Simulation summary

Crystal	Symmetry	Case	Functional	Remark	Change in total cell magnetization due to one vacancy [μB]
tetragonal Sr2HfO4	P4_2/ncm, #138	neutral O-site vacancy (V_O)	DFT-r2SCAN	-	0.00
hexagonal InGaTeSe	P-6m2, #187	neutral Se-site vacancy (V_Se)	r2SCAN+rVV10	-	0.00
triclinic Ca5Co3Si4O16	P-1, #2	neutral O-site vacancy (V_O)	DFT-r2SCAN	-	0.00
orthorhombic Ca2AlCrO5	Ima2, #46	neutral O-site vacancy (V_O)	DFT-r2SCAN	-	0.00
tetragonal LaPd4In2	I4/mmm, #139	neutral Pd-site vacancy (V_Pd)	DFT-r2SCAN	-	0.00
2H-CuAlO2	P63/mmc	neutral O vacancy	DFT-r2SCAN	-	0.00
orthorhombic TbPdGe	Imm2, #44	neutral Pd-site vacancy (V_Pd)	DFT-r2SCAN	4f moments left out	0.00
trigonal Zn5Te4Se	P3m1, #156	neutral Se-site vacancy (V_Se)	r2SCAN+rVV10	-	0.00
CdGaAl3Sb4Se	R3m	neutral Se vacancy	r2SCAN+rVV10	-	0.00
orthorhombic WTc2Ru5	Amm2, #38	neutral W-site vacancy (V_W)	DFT-r2SCAN	-	0.00
trigonal AgPbSbTe3	P3m1, #156	neutral Ag-site vacancy (V_Ag)	r2SCAN+rVV10	-	0.00
monoclinic LiBiSi2O6	C2/c, #15	neutral O-site vacancy (V_O)	DFT-r2SCAN	-	0.00
monoclinic Cu2In2Te3S	C2, #5	neutral S-site vacancy (V_S)	DFT-r2SCAN	-	0.00
monoclinic NiAu2GeO4	P2/m, #10	neutral O-site vacancy (V_O)	r2SCAN+U	-	0.00
monoclinic Ca2Pt2Ge	C2/c, #15	neutral Ca-site vacancy (V_Ca)	DFT (LDA)	-	0.00
rhombohedral Sb2TeSe2	R3m, #160	neutral Sb-site vacancy (V_Sb)	r2SCAN+rVV10	-	0.00
2H-WSe2	-	neutral W-site vacancy (V_W)	r2SCAN+rVV10	-	0.00
orthorhombic Ca7Ga3N2	Cmmm, #65	neutral N-site vacancy (V_N)	DFT-r2SCAN	-	0.00
spinel LiTi2O4	-	neutral O-site vacancy (V_O)	DFT-r2SCAN	-	-0.45
trigonal Sc2ZrN3	P-3m1, #164	neutral N-site vacancy (V_N)	DFT-r2SCAN	-	0.00
HfTiInN	P-3m1	neutral N vacancy	DFT-r2SCAN	-	0.00
monoclinic Na2CdSiO4	Pc, #7	neutral O-site vacancy (V_O)	DFT-r2SCAN	-	0.00
Nb4N5	I4/m	neutral N vacancy	DFT-r2SCAN	-	0.00
rhombohedral Cs4SrSn3Se9	R3, #146	neutral Se-site vacancy (V_Se)	r2SCAN+rVV10	-	0.00
tetragonal Ba2MoO4	I4/mmm, #139	neutral O-site vacancy (V_O)	DFT-r2SCAN	-	0.85
monoclinic NaSbS2	C2/c, #15	neutral S-site vacancy (V_S)	DFT-r2SCAN	-	0.00
monoclinic Y6GaSe5	C2/m, #12	neutral Ga-site vacancy (V_Ga)	r2SCAN+rVV10	-	0.00
orthorhombic Y3Ni6Si5	Immm, #71	neutral Ni-site vacancy (V_Ni)	DFT-r2SCAN	-	0.00
tetragonal Tb2MgPt2	P4/mbm, #127	neutral Tb-site vacancy (V_Tb)	DFT-r2SCAN	4f moments left out	0.00
tetragonal CdZn4Te5	I-4, #82	neutral Zn-site vacancy (V_Zn)	DFT-r2SCAN	-	0.00
rhombohedral ScInTe2	R-3m, #166	neutral In-site vacancy (V_In)	r2SCAN+rVV10	-	0.00
cubic Cd3ZnS4	P-43m, #215	neutral Zn-site vacancy (V_Zn)	r2SCAN+rVV10	-	0.00